Calculated properties

monoclinic H2K2Se [#15] by r²SCAN → electron occupation of the 3p subshell per potassium atom 6.0, barycentre of the filled part of the K 3p band referenced to the valence band edge Ev -13.36 eV, electron occupation of the 1s subshell per hydrogen atom 1.0, barycentre of the filled part of the H 1s band referenced to the valence band edge Ev -7.04 eV, electron occupation of the 4p subshell per selenium atom 5.4, barycentre of the filled part of the Se 4p band referenced to the valence band edge Ev -0.23 eV
CaSbO3 [R3] by r²SCAN → valence-band separation Ev1 − Ev2 1.71 eV
orthorhombic ordered Sr0.5Ca0.5SnO3 [#31] by r²SCAN → ∂Eg/∂p 61.9 meV/GPa, theoretical derivative of the band gap with respect to ln V -10.1 eV, theoretical direct-gap volume deformation potential aV -10.4 eV, incompressibility K 163 GPa
rhombohedral CH3NH3F [#160] by r²SCAN+rVV10 → in-plane (ab) electron effective mass 0.65 m_0, effective electron mass in the c direction 6.7 m_0
tetragonal SmMn4Co8 intermetallic [#139] by r²SCAN → total moment (4f moments not included) 26.28 μB per formula unit, magnetization μ₀M without 4f moments 1.78 T, spin polarization P at EF (%, excl. 4f moments) -26
MgTiNb [P4/nmm] by r²SCAN → mean Bader basin volume V_Bader of Mg 14.6 Å^3, mean Bader basin volume V_Bader of Ti 18.7 Å^3, mean Bader basin volume V_Bader of Nb 24.4 Å^3
trigonal Al2S14SiY6 [#143] by r²SCAN → in-plane (ab) hole effective mass 1.9 m_0, c-axis hole effective mass 9.3 m_0
rhombohedral Sc2Zn16Ga intermetallic [#160] by r²SCAN → principal component of the electric field gradient at the gallium site -6.88 ×10²¹ V/m², asymmetry parameter of the electric field gradient at Ga 0.00, absolute value of the nuclear quadrupole coupling constant of gallium 28.5 MHz, highest-frequency Ga NQR line 14.2 MHz
tetragonal sodium barium uranium oxide NaBaUO4 [#107] by r²SCAN+U → largest on-site spin moment (sphere-integrated) 0.85 Bohr magnetons
monoclinic ordered Cs0.5Rb0.5TlF2 [#10] by r²SCAN → ΔEf -2.33 eV per atom
cubic MoAl intermetallic [#227] by r²SCAN → dNN(Mo–Al) 2.68 Å, minimum Mo–Mo interatomic distance 2.68 Å
monoclinic C15H20O3 [#4] by r²SCAN+rVV10 → mean Bader effective charge QB of C 0.19 e, mean Bader effective charge QB of H 0.03 e, mean Bader effective charge QB of O -1.19 e
monoclinic barium gold phosphide Ba2AuP3 [#14] by r²SCAN → r2SCAN Eg w/o SOC 0.53 eV
orthorhombic ClO2Rb [#63] by r²SCAN → ΔEf -0.77 eV per atom
orthorhombic strontium gadolinium copper telluride SrGdCuTe3 [#63] by r²SCAN+rVV10 → splitting between the top valence band and the next same-spin band 0.00 eV
orthorhombic sodium chromium fluoride NaCrF6 [#62] by r²SCAN+U → saturation magnetic polarisation Js 0.11 T
KLiInAs2 [C2/m] by r²SCAN+rVV10 → electron occupation of the 3p subshell per potassium atom 6.0, barycentre of the filled part of the K 3p band referenced to the valence band edge Ev -14.57 eV, electron occupation of the 5s subshell per indium atom 1.1, barycentre of the filled part of the In 5s band referenced to the valence band edge Ev -6.02 eV, electron occupation of the 5p subshell per indium atom 1.8, electron occupation of the 4s subshell per arsenic atom 1.6
tetragonal plutonium iridium silicide PuIr2Si2 [#129] by r²SCAN → theoretical band gap Eg 0.00 eV
orthorhombic PdAl3 intermetallic [#62] by r²SCAN → real permittivity ε′ at 633 nm 0.62, imaginary dielectric function ε2(633 nm) 27
Tl2Np2TiSe6 [C2/m] by HSE06 → theoretical minimum direct band gap 0.82 eV
rhombohedral ordered TlIn0.5Ga0.5Br3 [#148] by HSE06 → theoretical minimum direct band gap 2.45 eV, theoretical band gap including spin-orbit coupling 2.02 eV, theoretical Eg^dir (with SOC) 2.43 eV
cubic barium bismuth nickel oxide Ba2BiNiO6 [#225] by r²SCAN+U → dNN(Ni–O) 2.01 Å, dNN(Bi–O) 2.10 Å, dNN(Ba–O) 2.90 Å
monoclinic lanthanum magnesium manganese oxide La2MgMnO6 [#12] by r²SCAN+U shifted to the HSE06 gap → static index of refraction (electronic only) 2.19, ε∞ 4.78, real part of the complex refractive index at 589 nm 2.25, Δn (long-wavelength limit) 0.034, birefringence at 589 nm 0.035, Abbe number 26
cubic Ag9In4 intermetallic [#215] by r²SCAN → bulk modulus K 89 GPa
orthorhombic Sc3MgAl intermetallic [#63] by r²SCAN → magnetization M 0.19 Bohr magnetons per atom
monoclinic Co4Ni8Pt intermetallic [#12] by r²SCAN → mean Bader effective charge QB of Co 0.23 e, mean Bader effective charge QB of Ni -0.02 e, mean Bader effective charge QB of Pt -0.75 e
tetragonal niobium phosphide Nb3P [#82] by r²SCAN → mean Bader basin volume V_Bader of Nb 16.0 Å^3, mean Bader basin volume V_Bader of P 17.9 Å^3
monoclinic calcium lanthanum iron oxide CaLa3Fe4O12 [#6] by r²SCAN+U → electron occupation of the 2p subshell per oxygen atom 5.0, centre of gravity of the occupied O 2p states with respect to the Fermi energy -2.83 eV
Cs2KBi2Br9 [P-3m1] by r²SCAN+rVV10 → theoretical minimum direct band gap 2.79 eV, theoretical band gap including spin-orbit coupling 1.91 eV
Cd2P3Cl [C2/c] by r²SCAN → hole eff. mass (4° from c) 0.41 m_0, m*h,b 0.75 m_0, hole effective mass at 4° from the normal to the bc plane 0.78 m_0
orthorhombic ZrTiMn intermetallic [#74] by r²SCAN → R at λ = 450 nm 49 %, R at λ = 550 nm 58 %, R at λ = 633 nm 56 %, R at λ = 650 nm 56 %
monoclinic sodium thallium indium iodide NaTl2In3I6 [#12] by r²SCAN+rVV10 → E_hull 36 meV atom⁻¹, cohesion energy 2.59 eV per atom, density ρ 5.60 g/cm^3, spin-orbit-corrected formation energy per atom -0.674 eV per atom